First-principles data

| Crystal | Symmetry | Case | experiment | Theory | Remark | Result |
|---|---|---|---|---|---|---|
| Mg2SnSiP4 | I-4 | - | - | DFT-HSE06 | - | calculated band gap 2.3 eV |
| SrLi2SiTe4 | I-42m | - | - | DFT-r2SCAN | - | ρ_calc 4.39 g/cc; energy relative to competing phases -4 meV atom⁻¹; crystal binding energy relative to isolated atoms 3.34 eV/atom |
| CuGa2(SeO3)4 | P21/c | - | - | r2SCAN+U+rVV10 | - | calculated minimum vertical gap between the valence and conduction bands 2.39 eV |
| InScS3 | I4_1/amd | temperature: 300 | - | Boltzmann equation in PET-MAD, on a structure that the potential relaxed and DFT didn't | - | off-diagonal fraction κ_OD/κ_L at 300 K (phonon Boltzmann transport, MLFF) 8.70 %; Γ_4ph/Γ_total of heat-carrying modes (300 K, BTE, ML potential) 7.1 %; phonon mean free path at 50% cumulative lattice thermal conductivity at 300 K (BTE, machine-learning potential) 119.3 nm; a-axis lattice thermal conductivity at 300 K (BTE, machine-learned potential) 3.82 W/mK; κ_L along b at 300 K (BTE, MLIP) 3.82 W/mK; lattice thermal conductivity κ_L in the c direction at 300 K from the phonon BTE with a machine learning interatomic potential 3.50 W/mK |
| RbZnSO4Cl | P2_1/c | - | - | phonons at Γ and the response to a field (r2SCAN) | - | DC dielectric constant specified in the AMSET settings 5.7; effective polar optical phonon energy 27 meV |
| Sc2MgO | P63/mmc | - | - | r2SCAN, harmonic | - | lowest zone-centre optical mode frequency calculated with r2SCAN (negative if imaginary) 49 cm^-1; r2SCAN frequency of the highest-lying Γ phonon before the LO-TO correction 426 cm^-1; softest cell-doubling zone-boundary phonon in r2SCAN (imaginary frequencies given as negative) 32 cm^-1; softest unstable phonon frequency calculated with the r2SCAN functional (negative, or 0 if there is none) 0 cm^-1; highest frequency in the r²SCAN phonon dispersion 427 cm^-1; average phonon frequency ⟨ω⟩ calculated with r2SCAN 249 cm^-1 |
| HfZr | P-6m2 | - | - | DFT-r2SCAN | - | volume per atom 22 Å^3/atom |
| SnCdAg2Se2S2 | C2 | - | - | HSE06+D3 | - | volume per atom 25 Å^3/atom |
| Zr4Mg2O | C2/m | - | - | DFT-r2SCAN | - | E_f -0.8 eV/atom |
| Ag2CdSiTe3S | Cm | - | - | HSE06+D3 | - | volume per atom 27 Å^3/atom |
| cerussite (PbCO3) | Pnma | - | formation enthalpy = -699.1 kJ/mol, or -1.449 eV/atom (orthorhombic, 298 K) | r2SCAN+rVV10 | - | E_f -1.5 eV/atom |
| NaCrP2S6 | P21/c | (101) surface | - | DFT-r2SCAN | perhaps lowered by a distortion | surface energy 0.1 J/m2 |